{"formula": "MnIn2S2Se2", "sg": "Cm", "case": "Bi substituting for Mn, 1 in 4", "xc": "LDA", "density of states within about 0.4 eV of the Fermi energy [states/eV per atom]": 0.223, "spin polarisation near the Fermi level [%]": -5.29, "net magnetic moment of the simulation cell (spin only) [μB]": 4.862, "maximum spin magnetic moment on a single atom [μB]": 4.385}
{"formula": "Ca₅Sn₂Sb", "sg": "Fmmm", "case": "Pb_{Sn}, 1 of 8 replaced", "xc": "rev-vdW-DF2", "density of states within about 0.4 eV of the Fermi energy [states/eV per atom]": 0.345}